DFT results

pair of neutral Tc and Ir atoms in vacuum, lowest electronic state found, head-on collision, by centre-of-mass energy by scalar-relativistic r²SCAN (remark: not checked against measurements) → distance of closest approach r_0 at E = 300 eV 0.954 angstrom, distance of closest approach r_0 at E = 1000 eV 0.726 angstrom, distance of closest approach r_0 at E = 3000 eV 0.533 angstrom